Simulation summary

r²SCAN+rVV10 run on Be (0001) (P63/mmc)/GaAs (111)A (F-43m), fit 3 finished: smallest cross-interface atomic separation = 2.08 Å, interfacial dipole = 0.420 eV
r²SCAN+rVV10 run on NiTe2 (0001) (P-3m1)/Lu2Si2O7 (110) (C2/m) finished: smallest cross-interface atomic separation = 2.98 Å, interfacial dipole = -0.185 eV
r²SCAN+rVV10 run on I41md NbAs(103) on R-3m Ba3As2O8(01-12) finished: smallest cross-interface atomic separation = 2.08 Å, interfacial dipole = 1.53 eV
r²SCAN+rVV10 run on RhTe (10-10) (P63/mmc)/Ni3S2 (01-12) (R32) finished: smallest cross-interface atomic separation = 2.60 Å, ΔΦ (RhTe relative to Ni3S2) = 0.360 eV
r²SCAN+rVV10 run on Ni3Se2 (10-11) (R32)/LaOCl (001) (P4/nmm) finished: smallest cross-interface atomic separation = 2.40 Å, interfacial dipole = 0.371 eV
r²SCAN+rVV10 run on HfIr3 (110) (Pm-3m)/ScAl3N4 (010) (Cm) [wurtzite (11-20)] finished: smallest cross-interface atomic separation = 1.95 Å, interfacial dipole = 1.26 eV
r²SCAN+rVV10 run on ZnSb2O6 (101) (P42/mnm)/SiO2 (10-10) (P3221) finished: smallest cross-interface atomic separation = 1.61 Å
r²SCAN+rVV10 run on Fm-3m Pd(100) on I-42m Cu2ZnGeSe4(001) finished: smallest cross-interface atomic separation = 2.45 Å, interfacial dipole = 0.591 eV
r²SCAN+rVV10 run on P6/mmm LaZn5(10-10) on P63/mmc NiSb(0001) finished: smallest cross-interface atomic separation = 2.37 Å, ΔΦ (LaZn5 relative to NiSb) = -0.340 eV
r²SCAN+rVV10 run on Cu2GeTe3 (010) (Imm2)/SrO2 (001) (I4/mmm) finished: smallest cross-interface atomic separation = 2.86 Å, interfacial dipole = 0.314 eV
r²SCAN+rVV10 run on Fd-3m C(111) on C2/c MgGeO3(110) finished: smallest cross-interface atomic separation = 1.39 Å
r²SCAN+rVV10 run on LaS (100) (Fm-3m)/CaCN2 (01-12) (R-3m) finished: smallest cross-interface atomic separation = 2.80 Å, interfacial dipole = 0.274 eV
r²SCAN+rVV10 run on Fm-3m Ag(111) on Fm-3m HfO2(110), fit 2 finished: smallest cross-interface atomic separation = 2.43 Å, interfacial dipole = 0.932 eV
r²SCAN+rVV10 run on In (101) (I4/mmm)/CuFeO2 (01-12) (R-3m) finished: smallest cross-interface atomic separation = 2.25 Å, interfacial dipole = -0.755 eV
r²SCAN+rVV10 run on P63/mmc Tl(0001) on P-3m1 Hf2N2S(0001) finished: smallest cross-interface atomic separation = 2.70 Å, interfacial dipole = -0.619 eV
r²SCAN+rVV10 run on Pm-3n Nb3Te(100) on C2221 Y3TaO7(010) finished: smallest cross-interface atomic separation = 2.20 Å, interfacial dipole = 0.849 eV
r²SCAN+rVV10 run on SrCaSi (100) (Pnma)/Si (111) (Fd-3m) finished: smallest cross-interface atomic separation = 2.51 Å
r²SCAN+rVV10 run on Pnma PdSi(101) on R-3m YOF(0001), fit 2 finished: smallest cross-interface atomic separation = 2.52 Å, interfacial dipole = 0.370 eV
r²SCAN+rVV10 run on Fm-3m Au(110) on I-42d CdSiAs2(101) finished: smallest cross-interface atomic separation = 2.32 Å, interfacial dipole = 0.377 eV
r²SCAN+rVV10 run on Fm-3m Pd(100) on F-43m ZnS(100), fit 2 finished: smallest cross-interface atomic separation = 2.27 Å, interfacial dipole = -1.29 eV
r²SCAN+rVV10 run on Cu (110) (Fm-3m)/P2O5 (100) (Pnma) finished: smallest cross-interface atomic separation = 2.26 Å, interfacial dipole = 0.661 eV
r²SCAN+rVV10 run on Nb4AlC3 (0001) (P63/mmc)/RbN3 (100) (I4/mcm) finished: smallest cross-interface atomic separation = 1.96 Å, interfacial dipole = 2.53 eV
r²SCAN+rVV10 run on NbC (100) (Fm-3m)/RbGeI3 (100) (Pm-3m) finished: smallest cross-interface atomic separation = 2.07 Å, interfacial dipole = -1.83 eV